First-principles data

RbAg3Se2 (rubidium silver selenide) [P-3m1, #164]; B3LYP; calculated maximum bandgap in the neighbourhood of the Fermi energy 2.953 eV; calculated energy gap between occupied and unoccupied states 2.953 eV
Sb3AsSe6 [P21/m], Bi substituting for As, 1 in 4; HISS; calculated maximum bandgap in the neighbourhood of the Fermi energy 0.701 eV; calculated energy gap between occupied and unoccupied states 0.701 eV
In3SeF7, neutral vacancy on the F sublattice (site 1 of 3) in a sheet, periodic cell with 33 atoms; HISS; calculated maximum bandgap in the neighbourhood of the Fermi energy 4.294 eV; largest local spin magnetic moment μ_spin 0.052 Bohr magnetons
HgCu2SiS4 [Pmn21, #31], substitutional Zr on the Hg site, 1 in every 4 substituted; evGW0@PBEsol; calculated maximum bandgap in the neighbourhood of the Fermi energy 1.031 eV; calculated energy gap between occupied and unoccupied states 1.031 eV
K2NiF4-type ZrBa2O4, substitutional Ge on the O site (next to 1 Zr), 1 in every 20 substituted; B3LYP; calculated maximum bandgap in the neighbourhood of the Fermi energy 1.863 eV; calculated energy gap between occupied and unoccupied states 0.000 eV; total magnetic moment per cell 2 Bohr magnetons; largest local spin magnetic moment μ_spin 0.924 Bohr magnetons
Ca4IrO6 (calcium iridium oxide) [R-3c, #167], substitutional Cd on the Ir site, 1 in every 4 substituted; DFT (PBEsol); calculated maximum bandgap in the neighbourhood of the Fermi energy 2.670 eV; calculated energy gap between occupied and unoccupied states 0.000 eV
CsNaPtAs2 (cesium sodium platinum arsenide) [C2/c, #15], neutral vacancy on the Na sublattice, periodic cell with 30 atoms; DFT (PBEsol); calculated maximum bandgap in the neighbourhood of the Fermi energy 0.678 eV; calculated energy gap between occupied and unoccupied states 0.000 eV
Sr2SbBr [R-3m, #166]; HSE06 hybrid DFT; calculated maximum bandgap in the neighbourhood of the Fermi energy 1.620 eV; calculated energy gap between occupied and unoccupied states 1.620 eV
CsLuTe2 (cesium lutetium telluride) [R-3m, #166], neutral interstitial Te, periodic cell with 28 atoms; r2SCAN meta-GGA; calculated maximum bandgap in the neighbourhood of the Fermi energy 1.859 eV; calculated energy gap between occupied and unoccupied states 1.859 eV
CsBC4N4 [C2/c, #15], neutral vacancy on the B sublattice, periodic cell with 40 atoms; r2SCAN meta-GGA; calculated maximum bandgap in the neighbourhood of the Fermi energy 4.513 eV; calculated energy gap between occupied and unoccupied states 0.635 eV
ZnCd3S3Se [Amm2, #38], substitutional Hg on the Cd site (next to 2 S and 2 Se), 1 in every 12 substituted; HSE06 hybrid DFT; calculated maximum bandgap in the neighbourhood of the Fermi energy 1.680 eV; calculated energy gap between occupied and unoccupied states 1.680 eV
TiSrSi2O7 [Cmcm, #63], substitutional Sb on the Si site, 1 in every 8 substituted; DD-RSH-CAM; calculated maximum bandgap in the neighbourhood of the Fermi energy 3.887 eV; calculated energy gap between occupied and unoccupied states 3.887 eV; total magnetic moment per cell 1 Bohr magnetons; largest local spin magnetic moment μ_spin 0.205 Bohr magnetons
Fr2CdTe2 [Ibam], Sb substituting for Te, 1 in 12; r2SCAN meta-GGA (remark: doubtful); calculated maximum bandgap in the neighbourhood of the Fermi energy 1.124 eV
ordered In0.8Ga0.2P [I-4, #82], substitutional Al on the In site, dopant: Al, 25%; LDA (VWN); calculated maximum bandgap in the neighbourhood of the Fermi energy 1.055 eV; calculated energy gap between occupied and unoccupied states 1.055 eV [observed: undoped In0.8Ga0.2P (alloy, F-43m): band gap = 1.54 eV (single crystal, 300 K, direct, absorption)]
chalcopyrite CuInSe2 [I-42d], Tl substituting for In, 1 in 8; HSE06 hybrid DFT; calculated maximum bandgap in the neighbourhood of the Fermi energy 0.680 eV; calculated energy gap between occupied and unoccupied states 0.680 eV [observed: undoped CuInSe2 (chalcopyrite, I-42d): band gap = 1.02 eV (approximate)]
PbAl2TiO6 [C2/c], neutral Ti vacancy, 40-atom cell; B3LYP; calculated maximum bandgap in the neighbourhood of the Fermi energy 2.010 eV; calculated energy gap between occupied and unoccupied states 1.829 eV
PbCd2Te3 (lead cadmium telluride) [P1, #1]; PBEsol0; calculated maximum bandgap in the neighbourhood of the Fermi energy 2.029 eV; calculated energy gap between occupied and unoccupied states 2.029 eV
wolframite indium niobate, substitutional Se on the In site, 1 in every 4 substituted; HSE12 (remark: doubtful); calculated maximum bandgap in the neighbourhood of the Fermi energy 2.335 eV
mercury(II) oxide [P3221, #154], substitutional Se on the O site, 1 in every 12 substituted; DFT-LDA; calculated maximum bandgap in the neighbourhood of the Fermi energy 1.228 eV; calculated energy gap between occupied and unoccupied states 1.228 eV [observed: undoped HgO (montroydite, Pnma): band gap = 1.9 eV]
K2SrCd2O4 (potassium strontium cadmium oxide) [C2/m, #12], substitutional Rb on the K site, 1 in every 6 substituted; HSE06 hybrid DFT; calculated maximum bandgap in the neighbourhood of the Fermi energy 2.716 eV; calculated energy gap between occupied and unoccupied states 2.716 eV
α-sodium monouranate; TASK; calculated maximum bandgap in the neighbourhood of the Fermi energy 2.371 eV; calculated energy gap between occupied and unoccupied states 2.371 eV
pseudobrookite-type aluminium titanate, substitutional As on the Al site, 1 in every 12 substituted; PBE0; calculated maximum bandgap in the neighbourhood of the Fermi energy 3.467 eV; calculated energy gap between occupied and unoccupied states 3.467 eV
rock-salt magnesium selenide [Fm-3m, #225], substitutional Na on the Mg site, 1 in every 27 substituted; DFT (PBEsol); calculated maximum bandgap in the neighbourhood of the Fermi energy 1.865 eV; calculated energy gap between occupied and unoccupied states 0.000 eV [observed: undoped MgSe (zinc blende, F-43m): band gap = 4.05 eV (300 K)]
copper aluminium diselenide [P42/m, #84], substitutional Cd on the Cu site, 1 in every 8 substituted; HSE06 hybrid DFT; calculated maximum bandgap in the neighbourhood of the Fermi energy 1.750 eV; calculated energy gap between occupied and unoccupied states 0.947 eV; total magnetic moment per cell 1 Bohr magnetons; largest local spin magnetic moment μ_spin 0.285 Bohr magnetons [observed: undoped CuAlSe2 (chalcopyrite, I-42d): band gap = 2.67 eV]